Simulation summary

r²SCAN with HSE06 band edges run on YAG (Y₃Al₅O₁₂) (Ia3̄d, No. 230), Se_O defect, using elemental reference phases for the atomic chemical potentials (remark: not checked against measurements) finished: energy of defect formation with the Fermi level at the gap centre = 7.01 eV, defect charge state q (E_F at midgap) = 0.00 e
rev-vdW-DF2 with HSE06 band edges run on rock-salt PbSe, Mnᵢ defect, using elemental reference phases for the atomic chemical potentials (remark: a lower state may be missing; not checked against measurements) finished: energy of defect formation with the Fermi level at the gap centre = 0.78 eV, defect charge state q (E_F at midgap) = 2 e
rev-vdW-DF2 with HSE06 band edges run on GaAlSb₂ (P4̄m2, No. 115), Rh_Al defect, ordered alloy, chemical potentials referenced to the elemental phases (remark: a lower state may be missing; not checked against measurements) finished: energy of defect formation with the Fermi level at the gap centre = 1.49 eV, defect charge state q (E_F at midgap) = 0.00 e
rev-vdW-DF2 with HSE06 band edges run on InAl₃As₄ (P4̄3m, No. 215), Co_Al defect, ordered alloy, chemical potentials referenced to the elemental phases (remark: not checked against measurements) finished: energy of defect formation with the Fermi level at the gap centre = 2.13 eV, defect charge state q (E_F at midgap) = -1 e
rev-vdW-DF2 with HSE06 band edges run on GaAl₃P₄ (P4̄3m, No. 215), Ta_Al defect, ordered alloy, chemical potentials referenced to the elemental phases (remark: not checked against measurements) finished: energy of defect formation with the Fermi level at the gap centre = 2.69 eV, defect charge state q (E_F at midgap) = 1 e
r²SCAN+rVV10 with HSE06 band edges run on wurtzite CdSe (P6₃mc, No. 186), Ca_Cd defect, using elemental reference phases for the atomic chemical potentials (remark: not checked against measurements) finished: energy of defect formation with the Fermi level at the gap centre = -2.35 eV, defect charge state q (E_F at midgap) = 0.00 e
r²SCAN with HSE06 band edges run on HfZrO₄ (P2₁, No. 4), Liᵢ defect, ordered alloy, chemical potentials referenced to the elemental phases (remark: a lower state may be missing; not checked against measurements) finished: energy of defect formation with the Fermi level at the gap centre = -0.56 eV, defect charge state q (E_F at midgap) = 1 e
rev-vdW-DF2 with HSE06 band edges run on fluorite CeO₂, cerium-site vanadium, using elemental reference phases for the atomic chemical potentials (remark: not checked against measurements) finished: energy of defect formation with the Fermi level at the gap centre = 4.13 eV, defect charge state q (E_F at midgap) = 1 e
hybrid DFT (HSE06) run on Ga₇AlAs₈ (F4̄3m, No. 216), Clᵢ defect, ordered alloy, chemical potentials referenced to the elemental phases (remark: a lower state may be missing; not checked against measurements) finished: energy of defect formation with the Fermi level at the gap centre = 1.85 eV, defect charge state q (E_F at midgap) = 1 e, defect formation energy ΔH_D,q (q = +1, E_F = E_V) = 1.10 eV, defect formation energy ΔH_D,q (q = -1, E_F = E_V) = 2.98 eV
r²SCAN with HSE06 band edges run on orthorhombic YF₃, C_Y defect, using elemental reference phases for the atomic chemical potentials (remark: not checked against measurements) finished: energy of defect formation with the Fermi level at the gap centre = 15.77 eV, defect charge state q (E_F at midgap) = -1 e
r²SCAN+rVV10 with HSE06 band edges run on 1T-HfS₂ (P3̄m1, No. 164), Bi_S defect, using elemental reference phases for the atomic chemical potentials (remark: not checked against measurements) finished: energy of defect formation with the Fermi level at the gap centre = 3.54 eV, defect charge state q (E_F at midgap) = 1 e
r²SCAN with HSE06 band edges run on rutile TiO₂, Fe_Ti defect, using elemental reference phases for the atomic chemical potentials (remark: not checked against measurements) finished: energy of defect formation with the Fermi level at the gap centre = 5.65 eV, defect charge state q (E_F at midgap) = -1 e
rev-vdW-DF2 with HSE06 band edges run on Al₄Sb₃As (P4̄3m, No. 215), W_Al defect, ordered alloy, chemical potentials referenced to the elemental phases (remark: not checked against measurements) finished: energy of defect formation with the Fermi level at the gap centre = 4.12 eV, defect charge state q (E_F at midgap) = 1 e
hybrid DFT (HSE06) run on stibnite Sb2S3 (Pnma), interstitial Au, with the pure elements as reservoirs (remark: a lower state may be missing; not checked against measurements) finished: energy of defect formation with the Fermi level at the gap centre = 0.88 eV, defect charge state q (E_F at midgap) = 1 e, defect formation energy ΔH_D,q (q = +3, E_F = E_V) = -0.45 eV, defect formation energy ΔH_D,q (q = +1, E_F = E_V) = -0.04 eV, defect formation energy ΔH_D,q (q = -1, E_F = E_V) = 2.52 eV
rev-vdW-DF2 with HSE06 band edges run on As₂Se₃ (C2/m, No. 12), Mnᵢ defect, using elemental reference phases for the atomic chemical potentials (remark: a lower state may be missing; not checked against measurements) finished: energy of defect formation with the Fermi level at the gap centre = -0.01 eV, defect charge state q (E_F at midgap) = 2 e
hybrid DFT (HSE06) run on MgZn₇Se₈ (F4̄3m, No. 216), Sb_Zn defect, at the 4b lattice site of an ordered alloy, with 4 selenium neighbours averaging 2.47 Å from the site, atoms exchanged with the pure elemental phases (remark: not checked against measurements) finished: energy of defect formation with the Fermi level at the gap centre = 2.86 eV, defect charge state q (E_F at midgap) = 1 e, defect formation energy ΔH_D,q (q = +2, E_F = E_V) = 1.25 eV, defect formation energy ΔH_D,q (q = +1, E_F = E_V) = 1.61 eV, defect formation energy ΔH_D,q (q = 0, E_F = E_V) = 3.58 eV, defect formation energy ΔH_D,q (q = -1, E_F = E_V) = 6.02 eV
rev-vdW-DF2 with HSE06 band edges run on GaAl₇N₈ (Cm, No. 8), Ir_Al defect, at the 4b lattice site of an ordered alloy, with 4 nitrogen neighbours averaging 1.89 Å from the site, atoms exchanged with the pure elemental phases (remark: not checked against measurements) finished: energy of defect formation with the Fermi level at the gap centre = 7.78 eV, defect charge state q (E_F at midgap) = 0.00 e
rev-vdW-DF2 with HSE06 band edges run on rhombohedral LaAlO3 (R-3c), interstitial Zn, with the pure elements as reservoirs (remark: a lower state may be missing; not checked against measurements) finished: energy of defect formation with the Fermi level at the gap centre = 5.88 eV, defect charge state q (E_F at midgap) = 2 e
r²SCAN+rVV10 with HSE06 band edges run on BiSbTe₃ (P2/m, No. 10), W_Sb defect, ordered alloy, chemical potentials referenced to the elemental phases (remark: an unsure finite-size correction; not checked against measurements) finished: energy of defect formation with the Fermi level at the gap centre = 1.64 eV, defect charge state q (E_F at midgap) = 0.00 e
rev-vdW-DF2 with HSE06 band edges run on tetragonal BaTiO₃, Pt_Ti defect, using elemental reference phases for the atomic chemical potentials (remark: the perfect host is probably unstable at 0 K; not checked against measurements) finished: energy of defect formation with the Fermi level at the gap centre = 8.19 eV, defect charge state q (E_F at midgap) = 0.00 e
rev-vdW-DF2 with HSE06 band edges run on zircon-type ZrSiO₄, Nb_Zr defect, using elemental reference phases for the atomic chemical potentials (remark: not checked against measurements) finished: energy of defect formation with the Fermi level at the gap centre = 2.85 eV, defect charge state q (E_F at midgap) = 1 e
r²SCAN+rVV10 with HSE06 band edges run on tellurantimony (Sb₂Te₃), Ag_Sb defect, using elemental reference phases for the atomic chemical potentials (remark: an unsure finite-size correction; not checked against measurements) finished: energy of defect formation with the Fermi level at the gap centre = -0.08 eV, defect charge state q (E_F at midgap) = -2 e
r²SCAN+rVV10 with HSE06 band edges run on Ge₄SeS₃ (P1̄, No. 2), Nb_Ge defect, ordered alloy, Wyckoff site 2i with 3 S neighbors at an average distance of 2.44 Å, chemical potentials of the pure elements (remark: not checked against measurements) finished: energy of defect formation with the Fermi level at the gap centre = -0.25 eV, defect charge state q (E_F at midgap) = 0.00 e
hybrid DFT (HSE06) run on ferroelectric LiNbO₃ (R3c, No. 161), Sr_Li defect, using elemental reference phases for the atomic chemical potentials (remark: not checked against measurements) finished: energy of defect formation with the Fermi level at the gap centre = -1.60 eV, defect charge state q (E_F at midgap) = 1 e, defect formation energy ΔH_D,q (q = +1, E_F = E_V) = -4.17 eV, defect formation energy ΔH_D,q (q = 0, E_F = E_V) = 0.40 eV
rev-vdW-DF2 with HSE06 band edges run on macedonite (PbTiO₃), Ce_Ti defect, using elemental reference phases for the atomic chemical potentials (remark: not checked against measurements) finished: energy of defect formation with the Fermi level at the gap centre = 0.57 eV, defect charge state q (E_F at midgap) = 0.00 e
r²SCAN+rVV10 with HSE06 band edges run on Mg₃CdTe₄ (P4̄3m, No. 215), Pd_Mg defect, ordered alloy, chemical potentials referenced to the elemental phases (remark: not checked against measurements) finished: energy of defect formation with the Fermi level at the gap centre = 3.13 eV, defect charge state q (E_F at midgap) = 0.00 e
r²SCAN+rVV10 with HSE06 band edges run on rhombohedral Bi₂Te₃, Moᵢ defect, using elemental reference phases for the atomic chemical potentials (remark: a lower state may be missing; not checked against measurements) finished: energy of defect formation with the Fermi level at the gap centre = 1.58 eV, defect charge state q (E_F at midgap) = 3 e
hybrid DFT (HSE06) run on luzonite Ga₃AlAs₄ (P4̄3m, No. 215), Si_Al defect, ordered alloy, chemical potentials referenced to the elemental phases (remark: not checked against measurements) finished: energy of defect formation with the Fermi level at the gap centre = 1.28 eV, defect charge state q (E_F at midgap) = 1 e, defect formation energy ΔH_D,q (q = +1, E_F = E_V) = 0.45 eV
hybrid DFT (HSE06) run on orthorhombic perovskite PbZrO₃ (Pbam, No. 55), S_O defect, 4f position with 2 nearest-neighbour Zr atoms (mean distance 2.05 Å), μ set by the pure elements (remark: a lower state may be missing; not checked against measurements) finished: energy of defect formation with the Fermi level at the gap centre = 3.03 eV, defect charge state q (E_F at midgap) = 0.00 e, defect formation energy ΔH_D,q (q = 0, E_F = E_V) = 3.03 eV, defect formation energy ΔH_D,q (q = -2, E_F = E_V) = 10.54 eV
r²SCAN with HSE06 band edges run on InAlP₂ (P4̄m2, No. 115), W_Al defect, using elemental reference phases for the atomic chemical potentials (remark: not checked against measurements) finished: energy of defect formation with the Fermi level at the gap centre = 3.37 eV, defect charge state q (E_F at midgap) = 1 e
hybrid DFT (HSE06) run on MgZnO₂ (Pmc2₁, No. 26), Br_O defect, ordered alloy, 2a site coordinated by 2 Mg and 2 Zn at an average distance of 1.98 Å, chemical potentials set to those of the pure elements (remark: not checked against measurements) finished: energy of defect formation with the Fermi level at the gap centre = 2.14 eV, defect charge state q (E_F at midgap) = 1 e, defect formation energy ΔH_D,q (q = +1, E_F = E_V) = 0.21 eV
hybrid DFT (HSE06) run on ordered GeSe0.75S0.25 (#2), Er-on-Ge substitution, ordered alloy, Wyckoff site 2i with 1 S and 2 Se neighbors at an average distance of 2.53 Å, chemical potentials of the pure elements (remark: the guest's 4f shell is frozen; not checked against measurements) finished: energy of defect formation with the Fermi level at the gap centre = -3.62 eV, defect charge state q (E_F at midgap) = 1 e, defect formation energy ΔH_D,q (q = +1, E_F = E_V) = -4.35 eV